compound  symmetry  case  method  remark  result
C substituting for N at the (11-21) twin boundary in WC-type TaN  -  substituting on the most compressed N site, one solute atom per 0.66 nm²  DFT (r2SCAN)  not checked against measurements  solute segregation energy, referenced to a substitutional site in bulk TaN (negative values favour segregation) -0.08 eV
2H-MoS2 (P63/mmc) with Cl on 1% of the S sites (3.7×10²⁰ cm⁻³)  -  bulk layered crystal, periodic array of neutral dopants, at the undoped r2SCAN+rVV10 lattice, site symmetry m, no spin-orbit coupling  LAK on r2SCAN+rVV10 geometries  not checked against measurements; another form is close in energy, and other methods may prefer it  magnetic moment per impurity atom 1 μ_B; local magnetic moment of Cl 0.07 μ_B; magnetic moment on the atoms neighboring Cl 0.96 μ_B
surface-bound C atom on a slab of RuAl(110) with Al and Ru in the top layer  -  1.3 C atoms/nm², most stable site  BEEF-vdW on rescaled rev-vdW-DF2 geometries  the same calculation in rev-vdW-DF2 missed its lab check on pure metals  ΔE$_{ads}$(C) vs. CH$_4$(g) − 2 H$_2$(g) (< 0 exothermic) 1.37 eV
CO$_2$ on 1 ML Cl-capped Si(111) (one Cl atop each top Si)  -  coverage 0.87 per nm², intact  r2SCAN+rVV10  -  shortest nonbonded C···Cl distance between adsorbate C and surface Cl 3.33 Å; largest Δd(C-O) on adsorption 0.001 Å
extra Y atom in amorphous fluorosilicate glass (SiOF) with 7% F  -  mean over cells' lowest sites  PBEsol on r2SCAN geometries  not checked against measurements; the glass is a bond-switching model  charge-state transition level (3+/+) referenced to the VBM 1.81 eV
the reaction H2* → 2 H* on Al-terminated Al3Ti(110) precovered with 17.1 Al per nm²  -  1.4 nm² cell  optB88-vdW//rev-vdW-DF2  not checked against measurements  energy change of the surface reaction, each species adsorbed on its own 0.15 eV
HfZrO4  Pc  Co on Hf's site, polar orthorhombic phase, Hf and Zr in alternate (001) planes, charge -1, spin 2, about C1 symmetry, nucleus: O with 2 Zr at 2.09 to 2.22 Å, 1 Co at 2.22 Å and 1 Hf at 2.23 Å, 2.22 Å from the atom with the most spin  r2SCAN on HSE06 geometries  -  oxygen-17 quadrupole coupling constant (QCC) -1.81 MHz; N↑ − N↓ in the atom's Voronoi cell 0.093 electrons
clean 4H-SiC(11$\bar{2}$0) surface  -  C atom (bonded to 3 H and C; one of 2 alike) of intact adsorbed acetylacetone (enol), coverage 0.93 per nm²  PBEsol ΔSCF on r2SCAN+rVV10 geometries  not checked against measurements; at best metastable, as a reacted form is lower  core-level shift of C 1s with respect to the C bonded to 3 H and C in gaseous acetylacetone, averaged over 2 such atoms -1.50 eV